La2CoAlO6 in P4/mmm
functional: WC
total magnetic moment per atom: 0.11 μ_B/atom

Ge3SiO8 in Pmmm
functional: GGA-PBE
atomic volume: 9.3 Å³ per atom

InGaNAs in P3m1, +2.4% uniaxial deformation along [0001]
functional: GGA-PBEsol
atomic volume: 19.1 Å³ per atom

TiRh in P4/mmm, -3% (110) biaxial strain, out-of-plane dimension fixed
functional: LDA+SOC
DOS near EF (about ±0.2 eV): 1.206 states/eV per atom
mean Fermi speed: 3.698 10⁵ m/s

Li8MnO6 in R-3, under 2.5 GPa
functional: r²SCAN
theoretical bandgap: 2.76 eV

CeGa3B3 in R3m
functional: r²SCAN
total magnetic moment per atom: 0.20 μ_B/atom

10H-SiC in P3m1, -3.6% axial strain along [0001] at fixed cross-section
functional: EDIP (force field)
E(ε) − E(0): 19.41 meV atom⁻¹
uniaxial stress (+ tensile, − compressive): -16.86 GPa

Co2PdNi2 in R-3m
functional: GGA-PBEsol
DOS near EF (about ±0.2 eV): 1.234 states/eV per atom
spin polarization P close to the Fermi level: -72.74 %
max. atomic spin moment ms: 1.763 Bohr magnetons

α-Ga2O3
functional: HSE06@PBE
theoretical smallest direct gap: 4.636 eV
experiment: smallest direct gap = 5.3 eV (α (corundum))

LiCH3O3 in Pna21, -0.5% biaxial strain in the (001) plane
functional: HSE06@PBE
theoretical bandgap: 7.23 eV

IrPdSi2 in Pmm2
functional: GGA-PBE
formation enthalpy: -0.51 eV per atom

TmAgGe in P-62m, biaxially strained by -4.5% in the (0001) plane
functional: LDA
out-of-plane strain normal to (0001): 4.436 %